DFT results

Calculations on Ag on Zn's site in Mg2CdZn2Te5 (I-4m2) with the study of a defect (r2SCAN+rVV10, against HSE06's band edges) yield a ΔE<sub>f</sub> of the defect at midgap under optimal growth conditions for its formation of 0.06 eV and a defect formation energy E<sub>f</sub> (most stable site, E<sub>F</sub> at mid-gap, growth conditions favoring the defect) of 0.06 eV.
Calculations on the (001) Cu<sub>23</sub>Ag<sub>17</sub> surface (P1, triclinic) with the study of adsorption in HSE06+D4 (starting from r2SCAN's structures) yield a sulfur adsorption energy E<sub>ads</sub> at the HSE06-D4 level of -1.49 eV.
With r2SCAN meta-GGA, we obtain for the (10-1) La<sub>2</sub>Cu<sub>7</sub>Al<sub>3</sub> surface (P2/m, monoclinic) a surface energy γ of 1.28 J m⁻².
With r2SCAN+rVV10, we obtain for CrHf<sub>3</sub>S<sub>8</sub> (R-3m, rhombohedral) (remark: the magnetic order is undecided) a largest local moment of 2.63 μ_B, a magnetization of 0.00 T, an abs(P(E<sub>F</sub>)) of 0.00 % and an energy of the lowest non-ferromagnetic order relative to the ferromagnetic state of -1 meV per magnetic atom.
Calculations on ZnTe (F-43m) with an optimally tuned hybrid (PBE-based) yield a SR exact-exchange weight from optimal tuning of 31.1 % and a spread of the Wannier function used for tuning of 3.74 Å².
Calculations on the (101) Zr<sub>2</sub>Ta<sub>3</sub>Ge<sub>4</sub> surface (Pnma, orthorhombic) with r2SCAN meta-GGA yield a vacuum work function of 3.98 eV.
Calculations on Al<sub>4</sub>SiO<sub>8</sub> (C2/m, monoclinic) (element: Si) with r2SCAN-L yield a site-averaged absolute isotropic shielding of ²⁹Si of 491 ppm and a range of ²⁹Si NMR shieldings across sites of 0 ppm.
With r2SCAN meta-GGA, we obtain for Mg<sub>2</sub>Zn (Fm-3m, cubic) a formation energy from the elements of 0.06 eV per atom.
Calculations on the (041) surface of SmNiZn2 (Cmcm) (no spin) with r2SCAN meta-GGA yield a surface energy γ of 1.28 J m⁻².
Calculations on a Sn antisite on the Mg site in MgHgSn<sub>2</sub>As<sub>4</sub> (I-4, tetragonal) with a hydrogen-like model (on r2SCAN+rVV10's band mass) (remark: a hydrogen-like estimate) yield a donor level below the CBM (DD-RSH-CAM) of 0.00 eV and a min(E<sub>T</sub> − E<sub>V</sub>, E<sub>C</sub> − E<sub>T</sub>) for the deepest defect level in DD-RSH-CAM of 0.01 eV.
Calculations on Zr5As2Te4 (R-3m) with r2SCAN+rVV10 yield a bulk elastic modulus of 60 GPa.
Calculations on ScCuPb (P6<sub>3</sub>mc, hexagonal) with r2SCAN meta-GGA yield a bulk elastic modulus of 84 GPa.
With the study of doping limits (r2SCAN+rVV10, against HSE06's band edges), we obtain for MgAl<sub>2</sub>GeN<sub>4</sub> (Pmn2<sub>1</sub>, orthorhombic) an E<sub>pin</sub>(p-type) − E<sub>VBM</sub> of 1.80 eV, an E<sub>C</sub> − E<sub>F</sub> at the n-type doping limit of 1.88 eV and a doping limit (lesser of n-type and p-type) of 1.80 eV.
With HSE06 hybrid DFT, we obtain for SrNdAlO<sub>4</sub> (Cmcm, orthorhombic) (remark: 4f moments left out) a net magnetization of 0.00 Bohr magnetons per atom.
With r2SCAN meta-GGA, we obtain for ScPt<sub>2</sub>In<sub>7</sub> (I4/mmm, tetragonal) a ρ<sub>calc</sub> of 9.29 g/cm3, a formation energy with respect to competing phases of -6 meV/atom, a cohesive energy E<sub>c</sub> of 3.75 eV per atom and a D(E<sub>F</sub>) of 0.29 per eV per atom.
Calculations on the (0001) CuSbP<sub>2</sub>Te<sub>6</sub> surface (R-3, rhombohedral) with r2SCAN+rVV10 yield an ionisation energy of 5.34 eV.